DFT results

According to r2SCAN+rVV10, the etch step (*Ge)(*GeF)(*Si)SiF → the surface without it + SiF2(g) (SiF2 leaving, with its neighbour's F) on Si0.5Ge0.5(100)-(2×1) surface, each dimer atom capped by one F (site with one Si atom initially bonded to one F (1.59 Å), one Si (2.36 Å) and two Ge (2.39, 2.47 Å), 1.22 nm² surface cell) (remark: for the first to leave a perfect terrace; one random arrangement of the alloy; other bonds change too) has a zero-point correction to the reaction energy to the separated products of -0.09 eV.
According to r2SCAN+rVV10, the etch step *RhF + *F → RhF2(g) (the Rh is an adatom, and takes F from the terrace) on Rh(111) + 9.1 F nm⁻² (terrace) (cell area 0.99 nm²) (remark: not checked against measurements; another form of the site takes a further ligand with no barrier; r2SCAN+rVV10's magnetism here may be an artefact) has a barrier height of 0.03 eV and an activation energy of the reverse reaction, measured from the adsorbed products of 1.11 eV.
At the r2SCAN+rVV10 level, the reaction Si(nBu)(OH)3 → Si(nBu)(OH)2* + OH* (Si(nBu)(OH)3 = butyltrihydroxysilane) on bare Ru(0001) (1.01 nm² cell) shows a Si–O separation at the saddle point for the bond that breaks of 2.24 angstrom and a minimum possible magnitude of the transition state's imaginary frequency of 167 cm-1.
According to r2SCAN, an In atom (neighbours O at 2.05, 2.11, 2.12, 2.20, 2.23 and 2.27 Å; nearest metal Ga at 2.85 Å; 2.73 Å from the defect) at interstitial H (charge +1; as a hydroxyl; nearest metals In at 2.5 Å, In at 2.7 Å, In at 2.7 Å, In at 2.9 Å and In at 3.0 Å) in amorphous In-Ga-O with In:Ga = 3:1 (remark: such values missed their lab check, which had only other elements; a learned potential made the glass; includes a lasting rearrangement of the glass) has a ¹¹⁵In NMR quadrupolar coupling parameter C_Q of -242 MHz and a η (EFG) of 0.70.
According to r2SCAN, 3C-SiC (F-43m) with P on 6.25% of the C sites (3.0×10²¹ cm⁻³) (periodic array of neutral dopants, at the undoped r2SCAN lattice, site symmetry -43m) (remark: not checked against measurements) has an average bond length around P of 2.144 angstrom, a P offset from the regular lattice position of 0.00 angstrom and an average bond length of the replaced host atom before doping of 1.887 angstrom.
At the r2SCAN level, S substituting for Mo at the coincidence interface of tetragonal MoSi2(110) with Ti(0001) (one solute atom per 0.71 nm², with Ti strained 2.8% and 2.5% to fit a 4:9 surface-cell match at 0.1° rotation) (remark: not checked against measurements; an idealized interface, with no sites tried inside the Ti) shows a solute segregation energy to the energetically preferred site from a substitutional site in bulk MoSi2 (negative if bound) of -4.69 eV.
According to DD-r2SCAN, the point defect Tc(C) in C [#227] (most stable geometry for each charge state) has an isotropic elastic dipole in charge state +1 with the Fermi level at the VBM (positive for lattice expansion) of 39.0 eV.
At the r2SCAN with semicore states level, an In atom (bonded to 6 O at 2.10 to 2.30 Å) in In-Ga-Zn oxide (amorphous, 1:3:2 metal atomic ratio) (sample 5, generated by quenching, no defect introduced) (remark: such values missed their lab check, which had only other elements; a learned potential made the glass) shows a ¹¹⁵In NMR quadrupolar coupling parameter C_Q of -158 MHz.
At the scalar-relativistic PBE0 level, a neutral Zn atom interacting with a neutral Sb atom in vacuum (collision: head-on, energy: CM frame, electronic state: lowest found) (remark: not checked against measurements) shows a distance of closest approach at 1 eV of 2.096 angstrom, a distance of closest approach at 3 eV of 1.897 angstrom, a distance of closest approach at 10 eV of 1.640 angstrom, a distance of closest approach at 30 eV of 1.384 angstrom, a distance of closest approach at 100 eV of 1.111 angstrom and a distance of closest approach at 300 eV of 0.881 angstrom.
At the r2SCAN+rVV10//rev-vdW-DF2 level, the elementary step CHNCH2CH2N* → NCH2CH2N* + CH* on NiAl(110) with mixed Al/Ni termination (remark: not checked against measurements) shows a ΔE_rxn (species adsorbed separately) of -0.23 eV.
According to HSE06 (relaxed in HSE06), interstitial F in amorphous In-Ga-Zn oxide (In:Ga:Zn = 2:3:1) (at a site where it rests at charge -1 as a fluoride ion, with F bonded to Ga at 2.02 Å, Zn at 2.11 Å, Fermi level at the conduction band minimum, against ½F2) (remark: a learned potential made the glass; not checked against measurements; one site in one model) has a defect formation energy E^f[X^q] for q = -1 of -3.09 eV.
At the r2SCAN on r2SCAN+rVV10 geometries level, the Al_Hf–V_O defect pair at a 90° head-to-tail domain wall on the (011) plane of ferroelectric HfO2 (Pca21) (a twin that exchanges b and c, by the operation (a,c,b), charge +1, defect at (0, 0, 0) and (0.25, -0.25, -0.25) of the non-polar parent's cell, 3-fold O site, one defect per 74 Å² of wall) (remark: not checked against measurements; the periodic cell distorts the wall's potential step; the wall slides freely from some places; uncorrected for its images' field, which can attract the wall) shows a defect binding energy at the domain wall, where positive values favour binding of 0.857 eV.